Simulation summary

Task: estimate the rev-vdW-DF2 result for SiHI2 on the Ni-terminated (100) surface of δ-Ni2Si (axes b < a < c) bearing 5.7 CO species per nm² (surface cell area 1.05 nm²) (remark: the layer rearranges into a higher form than its reference, and a lower one may exist).
Answer: net Bader charge on the adsorbate 0.16 e, work function change on adsorption -0.26 eV and highest harmonic wavenumber of the adsorbate 2176 cm-1

Q: What does r2SCAN with half a core hole give for an O atom (neighbours Ga at 1.84 Å (which has 4 O), Ga at 1.89 Å (4 O), Zn at 2.01 Å (5 O)) in amorphous phase of In-Ga-Zn-O with 1:3:6 cation stoichiometry (pristine structure from quench run 5, 1 eV line broadening, absolute energy scale set by the measured peak of ZnO) (remark: such values missed their lab check; a learned potential made the glass)?
A: The onset of the O K-edge absorption (where the cross-section reaches 0.25 Mb) is 532.17 eV, the centroid of the O K-edge absorption (over 528 to 548 eV) is 538.97 eV, the peak energy of the O K-edge absorption (1st of 2 peaks) is 538.0 eV and the peak energy of the O K-edge absorption (2nd of 2 peaks) is 541.9 eV.

Q: What does HSE06 ΔSCF on r2SCAN+rVV10 geometries give for a C atom (in C4H12NSi; bonded to 3 H and N; one of 2 alike) of the adsorbed product of the step O-H* + SiMe2(NMe2)2 → O-SiMe2(NMe2)* + HNMe2 on low-cristobalite SiO2 (101) facet terminated by single silanols at 4.9/nm² (adsorbed at a surface density of 0.61 × 10¹⁴ per cm²) (remark: not checked against measurements; the product may have lower forms)?
A: The core-level C 1s binding-energy shift (relative to C bonded to 3 H and N in gaseous SiMe2(NMe2)2) is 0.23 eV.

Q: What does r2SCAN+rVV10 give for the band of the Zn-S stretch of SH bonded to Zn (one mode per cell) at the reacting site before the step S-H* + MoO2Cl2 → S-MoO2Cl* + HCl on ZnS(110) (B3 structure) with a partially dissociated H2S layer (1:1 with surface Zn, one-third present as SH + H) (cell area 1.2 nm²)?
A: The mean length of the stretching bonds is 2.280 Å and the Cartesian force constant between the bond's two atoms (along the bond) is 6.3 eV/Å².

Q: What does HSE06-D3(BJ)//r2SCAN+rVV10 with a ωB97M-V cluster correction give for the etch step (*N)2(*NH)SiCl + H2O(g) → (*N)2(*NH)Si(OH) + HCl(g) (H2O replacing Cl) on β-Si3N4(0001) surface with 6.0 NH2 groups and 6.0 NH groups per nm² (1.50 nm² surface cell) (remark: r2SCAN+rVV10 missed its lab check on barriers; the saddle may be that of another motion)?
A: The activation barrier (from the adsorbed state) is 1.76 eV, the transition-state energy (relative to the separated reactants) is 1.36 eV and the reverse barrier (from the adsorbed products) is 1.46 eV.

Q: What does r²SCAN give for a Zr_La-F_O pair in A-La2O3 (defect charge +2, at the O position coordinated by 6 lanthanum atoms at 2.73 Å) (remark: such values missed their lab check, which had only other elements)?
A: The initial-state La 3d binding-energy shift from the perfect crystal (one atom 3.0 Å from the defect's centre) is 0.27 eV, the initial-state La 3d binding-energy shift from the perfect crystal (one atom 3.1 Å from the defect's centre, the lower in value of 2 sorts there) is 0.31 eV, the initial-state La 3d binding-energy shift from the perfect crystal (one atom 3.1 Å from the defect's centre, the higher in value of 2 sorts there) is 0.39 eV, the initial-state La 3d binding-energy shift from the perfect crystal (one atom 3.2 Å from the defect's centre) is 0.26 eV, the initial-state La 3d binding-energy shift from the perfect crystal (one atom 4.0 Å from the defect's centre) is 0.40 eV and the initial-state La 3d binding-energy shift from the perfect crystal (one atom 4.2 Å from the defect's centre) is 0.17 eV.

Q: What does PBEsol on r2SCAN geometries give for substitutional Ag on the N site in Ta4N3 (space group I4/mmm) (B1-derived structure with ordered vacancies, energetically preferred inequivalent site) (remark: not checked against measurements)?
A: The solution energy (against bulk Ag and N2) is 9.03 eV.

Q: What does r²SCAN give for an O atom (bonded to 3 In; to 4 In without the defect; 3.99 Å from the defect) at interstitial H (charge -1; as a hydroxyl; nearest metals In at 2.5 Å, In at 2.5 Å, In at 2.6 Å, In at 2.8 Å and In at 3.2 Å) in amorphous ternary oxide containing indium and gallium in a mole ratio of 3 to 1 (remark: such values missed their lab check; a learned potential made the glass; metals trap two of the electrons, and in HSE06 such forms are almost never as stable as charge +1; includes a lasting rearrangement of the glass)?
A: The quadrupole coupling C_Q of ¹⁷O is -2.07 MHz and the field-gradient asymmetry η is 0.64.

Q: What does PW6B95-D3(BJ)//ωB97X-D3(BJ) give for the exit-channel complex of the protolysis MoH(O)2I(g) + H2(g) → MoH2(O)2(g) + HI(g) (spin-zero state) (remark: not checked against measurements)?
A: The enthalpy at 298 K relative to the separated reactants is 96.5 kJ/mol.

Q: What does r2SCAN with semicore states give for an O atom (bonded to 2 In and 2 Zn at 1.96 to 2.27 Å) in amorphous phase of In-Ga-Zn-O with 2:1:3 cation stoichiometry (undefected host, quenched structure no. 5) (remark: such values missed their lab check; a learned potential made the glass)?
A: The quadrupole coupling C_Q of ¹⁷O is 3.28 MHz.

Task: estimate the r2SCAN on HSE06 geometries result for a N_O-Mg_Zr pair in monoclinic ZrO2 (space group P2_1/c) (charge +2, spin 1/2, on the O site with 3 Zr at a mean 2.09 Å, about C1 symmetry, nucleus: Zr with 7 O at 2.05 to 2.29 Å, 3.09 Å from the atom with the most spin).
Answer: quadrupole coupling eQVzz/h of ⁹¹Zr 16.2 MHz and net spin on the atom (in its Voronoi cell) 0.013 electrons

Task: estimate the r2SCAN on HSE06 geometries result for C on O's site next to W on Hf's site in monoclinic HfO2 (space group P21/c) (charge +1, spin 1/2, on the O site with 4 Hf at a mean 2.20 Å, about C1 symmetry, nucleus: Hf with 6 O at 2.02 to 2.29 Å and 1 C at 2.33 Å, 2.33 Å from the atom with the most spin) (remark: this charge is never the stable one).
Answer: net spin on the atom (in its Voronoi cell) 0.016 electrons

Task: estimate the rev-vdW-DF2 on r2SCAN+rVV10 geometries result for one Ar atom in amorphous LaAlO3 (remark: not checked against measurements; a learned potential made the glass; in some cells one of the path's saddles is unconfirmed, so the barrier may be too low, or counted from a lower form of the glass, or a structure isn't fully relaxed).
Answer: barrier to diffusion (highest point of the easiest path through the glass, relative to the lowest site, median over 5 cells) 2.54 eV

Task: estimate the r²SCAN result for the point defect Mo_Al in sapphire (Al2O3) (μ_tot(q = -1) = 2 μB, μ_tot(q = -2) = 1 μB).
Answer: mass-weighted displacement ΔQ between the charge states (-1/-2) 1.55 amu^½ Å and largest displacement of an atom between the charge states (-1/-2) 0.14 Å

Task: estimate the r²SCAN result for a Va_C-Ge_Si pair in 4H-SiC (space group P6_3mc) (4H host, defect charge 0, C site (C–Si 4 × 1.89 Å) and Si site (Si–C 4 × 1.89–1.90 Å)) (remark: such values missed their lab check; the frozen core may make Si's shifts 10 to 20% too large).
Answer: initial-state Si 2p binding-energy shift from the perfect crystal (one atom 2.2 Å from the defect's centre) 0.32 eV, initial-state Si 2p binding-energy shift from the perfect crystal (mean over 2 atoms 2.4 Å from the defect's centre) 0.15 eV, initial-state Si 2p binding-energy shift from the perfect crystal (mean over 4 atoms 3.2 Å from the defect's centre) -0.09 eV, initial-state Si 2p binding-energy shift from the perfect crystal (mean over 2 atoms 4.9 Å from the defect's centre) 0.20 eV and initial-state Si 2p binding-energy shift from the perfect crystal (one atom 5.2 Å from the defect's centre) 0.21 eV

Task: estimate the r²SCAN result for the substitutional-interstitial Al-H pair (Al on the Rh site) in Rh (space group Fm-3m) (cell with 108 lattice sites, defect–defect distance 4.25 Å, 1 bridging host atom, H 6-fold coordinated to Rh).
Answer: change in the relaxation volume on pairing -0.1 Å³, largest displacement of a host atom 0.05 Å, Bader charge of Al 2.07 e, shortest Al-Rh distance 2.65 Å, displacement of Al off the lattice site 0.00 Å and Bader charge of H -0.08 e

Task: estimate the r2SCAN ΔSCF result for a H_i-Sr_Hf pair in ordered Hf0.5Zr0.5O2 (space group Pc) (polar orthorhombic phase, Hf and Zr in alternate (001) planes, charge -1, atom: Sr with 8 O at 2.26 to 3.07 Å, part of the defect) (remark: such values missed their lab check, which had only other elements).
Answer: core-level Sr 3d binding-energy shift (relative to Sr on Hf's site at charge -2) 0.23 eV, initial-state part of the Sr 3d shift (relative to Sr on Hf's site at charge -2) 0.21 eV and final-state (screening) part of the Sr 3d shift (relative to Sr on Hf's site at charge -2) 0.02 eV

Task: estimate the rev-vdW-DF2 result for an ordered monolayer of the carboxylic acid C3H6O2 (R-COOH → RCOO* + ½ H2, R = ethyl) on (111) face of bare gold (4.58 × 10¹⁴ molecules/cm², 1 per cell) (remark: this kind of calculation missed its lab check; such changes were mostly too negative; without the herringbone reconstruction).
Answer: change in work function on coating -0.90 eV

Task: estimate the LAK result for Sc on Hf's site in a stack of monoclinic HfO2(010) between Mo(110) electrodes with 5.6 more O per nm² (3.2 Å from the electrode's outer plane at interface 1, in the monoclinic HfO2, at a site bonded to 7 O, 9.4×10¹³ per cm²) (remark: one site in one model).
Answer: number of Bader electrons that the electrode gains from the defect -0.39 and Bader charge of the Sc atom 2.15 e

Task: estimate the r²SCAN result for the polar Pca2₁ phase of Hf0.5Zr0.5O2 with 3.12 cat.% Ga and F on 1.56% of anion sites (unstressed, one Zr16Hf15GaO63F special quasi-random structure, single-domain, long axis labelled 1, positive 3 along the polarization relative to the fluorite parent phase) (remark: not checked against measurements).
Answer: piezoelectric constant d33 -1.7 pm/V, piezoelectric constant d31 -4.7 pm/V, piezoelectric constant d32 -2.2 pm/V, piezoelectric constant d15 -4.7 pm/V, piezoelectric constant d24 8.2 pm/V and piezoelectric constant d33,f of a clamped film (along c) -3.62 pm/V

Q: What does HSE06 give for tetragonal (P42/nmc) HfO2 co-doped with 9.38 at.% Al and 9.38 at.% V (cation basis) (stress-free, Hf26Al3V3O64 SQS supercell, one configuration) (remark: not checked against measurements; the tetragonal cell is distorted, and is tetragonal only on average)?
A: The theoretical band gap (counting any defect levels) is 3.71 eV.

Task: estimate the r²SCAN result for an O atom (bonded to 3 In; 3.04 Å from the defect) at an O vacancy holding two H (charge 0; as two H on metals; the missing O was bonded to 3 In; nearest metals In at 2.2 Å, In at 2.3 Å, In at 2.4 Å, In at 3.2 Å and In at 3.2 Å) in amorphous In2O3 (a-In2O3) (remark: such values missed their lab check; a learned potential made the glass).
Answer: quadrupole coupling C_Q of ¹⁷O -3.39 MHz and field-gradient asymmetry η 0.50

Task: estimate the rev-vdW-DF2//r2SCAN+rVV10 result for the etch step *OH + *OH → *O + H2O(g) (H2O forming from OH and a neighbouring OH; once the site has reacted with 2 HF) on bare RuO2(110) surface (1.18 nm² surface cell) (remark: not checked against measurements; its electronic state is in doubt; other bonds change too; r2SCAN+rVV10's magnetism here may be an artefact; the initial surface may have a lower form).
Answer: reaction energy (to the separated products) 2.80 eV, reaction energy (to the separated products, at the best site found) 1.82 eV and reaction energy (to the adsorbed products, before desorption) 0.72 eV

Task: estimate the LAK on r2SCAN geometries result for crystalline AlSb (F-43m) containing 6.25 Se_Sb impurities per hundred Sb sites (1.1×10²¹ cm⁻³) (non-SOC calculation, ordered array of charge-neutral dopants, undoped r2SCAN+rVV10 cell parameters) (remark: not checked against measurements).
Answer: spectral weight kept by the unfolded band (at the Fermi surface) 65 %, share of the band on Se (at the Fermi surface) 7.3 % and share of the band on the replaced atom before doping (at the Fermi surface) 3.5 %

Q: What does PBEsol on rescaled r2SCAN geometries give for P trapped at a vacancy of Ta in TaN (space group P-6m2) (P next to 2 N, including the vacancy's formation, P taken from PH3 with release of H2, removed Ta referred to the pure element) (remark: not checked against measurements)?
A: The solution energy (without zero-point energy) is 4.71 eV and the solution energy (with zero-point energy from r2SCAN) is 4.52 eV.

Q: What does LAK on r2SCAN geometries give for an O atom (bonded to 1 Ga and 2 Zn; 1.71 Å from the defect) at an O vacancy holding two H (charge +2; as one H on metal and a hydroxyl; the missing O was bonded to 2 In and 2 Zn; nearest metals In at 1.9 Å, Zn at 2.1 Å, Zn at 2.2 Å, Ga at 3.1 Å and In at 3.2 Å) in amorphous phase of In-Ga-Zn-O with 1:1:4 cation stoichiometry (remark: such values missed their lab check; a learned potential made the glass)?
A: The quadrupole coupling C_Q of ¹⁷O is 4.51 MHz.

Q: What does r2SCAN+rVV10 give for a shorted metal-ferroelectric-metal structure of Pca2_1 Hf0.5Zr0.5O2(001) with N-terminated TiN(111) as top and bottom electrodes (8 cation planes thick, ordered alloy, rock-salt TiN strained to fit the film, abrupt single-domain model, polarization counted from cubic fluorite, with 1 O added for each outermost cation at its top interface, polarized away from the top interface, planes counted from the interface that the polarization points away from) (remark: not checked against measurements; an electrode reconstructed)?
A: The density of states at the Fermi level in cation plane 1 is 0.00056 per eV per cation, the density of states at the Fermi level in cation plane 2 is 3.9e-05 per eV per cation, the density of states at the Fermi level in cation plane 3 is 2.4e-06 per eV per cation, the density of states at the Fermi level in cation plane 4 is 8.2e-07 per eV per cation, the density of states at the Fermi level in cation plane 5 is 3.9e-06 per eV per cation and the density of states at the Fermi level in cation plane 6 is 2.3e-05 per eV per cation.

Task: estimate the r2SCAN with semicore states result for a Zn atom (bonded to 4 O at 1.93 to 2.02 Å) in amorphous Ga-Zn oxide (Ga:Zn = 1:5) (defect-free, quenched sample 7) (remark: such values missed their lab check; a learned potential made the glass; the sign means little, as η is near 1).
Answer: quadrupole coupling C_Q of ⁶⁷Zn -16.2 MHz

Task: estimate the binary-encounter-Bethe (BEB) theory on G0W0 levels//ωB97X-D3(BJ) result for gaseous GeH3(SMe) (name: (methanethiolato)germane) (remark: this method missed its lab check).
Answer: peak total electron-impact ionization cross section 12.1 Å²

Task: estimate the RPBE//rev-vdW-DF2 result for the reaction MoCl5* + SiCl3* → MoCl4* + SiCl4* on Si-terminated hexagonal MoSi2(10-11) (remark: the surface itself rearranges; further bonds break past the saddle).
Answer: activation barrier from the separately adsorbed reactants 1.07 eV

Q: What does HSE06+rVV10 on r2SCAN+rVV10 geometries give for Re adatom on free-standing 1H-WS2 monolayer with a WS_3 vacancy cut from the upper face, one W removed with three of its S neighbours (at its adsorption site for approach from above, sheet supercell of 77 atoms)?
A: The highest filled level relative to the vacuum (on the atom's side) is -5.87 eV and the lowest empty level relative to the vacuum (on the atom's side) is -4.99 eV.

Task: estimate the r2SCAN+rVV10//rev-vdW-DF2 result for the reaction Ni(EtCp)* → Ni(cyclo[C(CHCH3)CHCHCHCH])* + H* on Ni/Si-terminated NiSi(010) (axes b < a < c) (remark: this method puts whole depositions too far uphill; a bond is so stretched that an adsorbate may be little more than its pieces).
Answer: reaction energy (each species adsorbed separately) -0.63 eV